With DD-r2SCANH with spin-orbit coupling, we obtain for BiCuO2 [P21/m] a DD-r²SCANH E<sub>g</sub>(min. direct) − E<sub>g</sub>(fundamental) of 0.32 eV.
Calculations on La<sub>3</sub>GaTe<sub>2</sub> [Fddd] with r²SCAN yield a modulus of rigidity of 28 GPa and a Young's modulus of elasticity of 71 GPa.
With HSE, we obtain for BaCa<sub>2</sub>(AsO<sub>4</sub>)<sub>2</sub> [R-3] a computed minimum direct energy gap of 6.14 eV.
Calculations on BiSeS<sub>5</sub> [P1] with r2SCAN+rVV10 yield a modulus of rigidity of 6 GPa and a Young's modulus of elasticity of 15 GPa.